According to Meep, on r2SCAN with the gap of HSE06, NaLiYScSeS3 (R-3m, no. 166) has a polarization contrast ratio of the wire grid at a wavelength of 193 nm of 51.2 dB and a transmittance of the wire-grid polarizer at 193 nm of 27 %.